{"compound": "ThSiTe", "space_group": "I4/mmm", "method": "r2SCAN+rVV10", "electric field gradient Vzz at Te [×10²¹ V/m²]": -0.85, "quadrupole asymmetry parameter for tellurium": 0.00}
{"compound": "manganese iron carbide (Mn22FeC6)", "space_group": "Fm-3m", "method": "r2SCAN", "electric field gradient Vzz at Fe [×10²¹ V/m²]": 1.09, "quadrupole asymmetry parameter for iron": 0.60, "electric field gradient Vzz at C [×10²¹ V/m²]": 0.62, "quadrupole asymmetry parameter for carbon": 0.38}
{"compound": "strontium europium titanium oxide (SrEu2Ti2O7)", "space_group": "I4/mmm", "method": "r2SCAN", "electric field gradient Vzz at Sr [×10²¹ V/m²]": 1.62, "quadrupole asymmetry parameter for strontium": 0.00, "Sr quadrupolar coupling constant CQ (absolute value) [MHz]": 11.9, "highest pure quadrupole resonance frequency of strontium [MHz]": 1.99, "electric field gradient Vzz at Eu [×10²¹ V/m²]": -14.8, "quadrupole asymmetry parameter for europium": 0.02}
{"compound": "Mo-Ni-Cu compound MoNi5Cu2", "space_group": "I4/mmm", "method": "r2SCAN", "electric field gradient Vzz at Mo [×10²¹ V/m²]": -0.27, "quadrupole asymmetry parameter for molybdenum": 0.00, "Mo quadrupolar coupling constant CQ (absolute value) [MHz]": 0.144, "highest pure quadrupole resonance frequency of molybdenum [MHz]": 0.043, "electric field gradient Vzz at Cu [×10²¹ V/m²]": -0.09, "quadrupole asymmetry parameter for copper": 0.00}
{"compound": "bismuth indium oxide (BiInO4)", "space_group": "P2/c", "method": "r2SCAN", "electric field gradient Vzz at Bi [×10²¹ V/m²]": -13.7, "quadrupole asymmetry parameter for bismuth": 0.59, "Bi quadrupolar coupling constant CQ (absolute value) [MHz]": 140, "highest pure quadrupole resonance frequency of bismuth [MHz]": 22.6, "electric field gradient Vzz at In [×10²¹ V/m²]": 4.37, "quadrupole asymmetry parameter for indium": 0.58}
{"compound": "cesium silver thorium telluride (CsAgThTe3)", "space_group": "Cmcm", "method": "r2SCAN+rVV10", "electric field gradient Vzz at Cs [×10²¹ V/m²]": 2.93, "quadrupole asymmetry parameter for cesium": 0.32, "Cs quadrupolar coupling constant CQ (absolute value) [MHz]": 0.243, "highest pure quadrupole resonance frequency of cesium [MHz]": 0.051, "electric field gradient Vzz at Ag [×10²¹ V/m²]": -1.37, "quadrupole asymmetry parameter for silver": 0.43}
{"compound": "TiH2Br3", "space_group": "P63/mmc", "method": "r2SCAN+U+rVV10", "electric field gradient Vzz at Ti [×10²¹ V/m²]": -9.16, "quadrupole asymmetry parameter for titanium": 0.00, "Ti quadrupolar coupling constant CQ (absolute value) [MHz]": 54.7, "highest pure quadrupole resonance frequency of titanium [MHz]": 11.7, "electric field gradient Vzz at H [×10²¹ V/m²]": 3.25, "quadrupole asymmetry parameter for hydrogen": 0.00}
{"compound": "iron rhodium chloride (Fe2RhCl8)", "space_group": "Cm", "method": "r2SCAN+U+rVV10", "electric field gradient Vzz at Rh [×10²¹ V/m²]": 0.92, "quadrupole asymmetry parameter for rhodium": 0.10}
{"compound": "Ni2Al2Si", "space_group": "Pmmn", "method": "r2SCAN", "electric field gradient Vzz at Si [×10²¹ V/m²]": 3.18, "quadrupole asymmetry parameter for silicon": 0.91}
{"compound": "lead magnesium tantalum oxide (Pb3MgTa2O9)", "space_group": "P-3m1", "method": "r2SCAN", "electric field gradient Vzz at Mg [×10²¹ V/m²]": -0.113, "quadrupole asymmetry parameter for magnesium": 0.00, "Mg quadrupolar coupling constant CQ (absolute value) [MHz]": 0.546, "highest pure quadrupole resonance frequency of magnesium [MHz]": 0.164, "electric field gradient Vzz at Ta [×10²¹ V/m²]": 1.81, "quadrupole asymmetry parameter for tantalum": 0.00}
{"compound": "aluminum titanium telluride (AlTi4Te8)", "space_group": "F-43m", "method": "r2SCAN+rVV10", "electric field gradient Vzz at Al [×10²¹ V/m²]": -0.58, "quadrupole asymmetry parameter for aluminum": 0.00, "Al quadrupolar coupling constant CQ (absolute value) [MHz]": 2.07, "highest pure quadrupole resonance frequency of aluminum [MHz]": 0.621, "electric field gradient Vzz at Ti [×10²¹ V/m²]": -2.68, "quadrupole asymmetry parameter for titanium": 0.71}
{"compound": "rubidium iron osmium oxide (RbFeOsO6)", "space_group": "P312", "method": "r2SCAN+U", "electric field gradient Vzz at O [×10²¹ V/m²]": 5.32, "quadrupole asymmetry parameter for oxygen": 0.68, "O quadrupolar coupling constant CQ (absolute value) [MHz]": 3.29, "highest pure quadrupole resonance frequency of oxygen [MHz]": 0.918}
{"compound": "Ba3CuSi2", "space_group": "Pnma", "method": "r2SCAN", "electric field gradient Vzz at Cu [×10²¹ V/m²]": 8.51, "quadrupole asymmetry parameter for copper": 0.05, "Cu quadrupolar coupling constant CQ (absolute value) [MHz]": 45.3, "highest pure quadrupole resonance frequency of copper [MHz]": 22.7}
{"compound": "Y3Rh2B2N3", "space_group": "I4/mmm", "method": "r2SCAN", "electric field gradient Vzz at Rh [×10²¹ V/m²]": 14.8, "quadrupole asymmetry parameter for rhodium": 0.00, "electric field gradient Vzz at B [×10²¹ V/m²]": -1.08, "quadrupole asymmetry parameter for boron": 0.00, "B quadrupolar coupling constant CQ (absolute value) [MHz]": 1.06, "highest pure quadrupole resonance frequency of boron [MHz]": 0.530}
{"compound": "Y-Pd-Pt compound Y2PdPt", "space_group": "Pmc21", "method": "r2SCAN", "electric field gradient Vzz at Pd [×10²¹ V/m²]": -7.48, "quadrupole asymmetry parameter for palladium": 0.44, "Pd quadrupolar coupling constant CQ (absolute value) [MHz]": 119, "highest pure quadrupole resonance frequency of palladium [MHz]": 34.6}
{"compound": "olivine-type lithium iron(II) arsenate", "method": "r2SCAN+U", "electric field gradient Vzz at Li [×10²¹ V/m²]": 0.109, "quadrupole asymmetry parameter for lithium": 0.48, "Li quadrupolar coupling constant CQ (absolute value) [MHz]": 0.105, "highest pure quadrupole resonance frequency of lithium [MHz]": 0.055, "electric field gradient Vzz at Fe [×10²¹ V/m²]": 17.1, "quadrupole asymmetry parameter for iron": 0.46}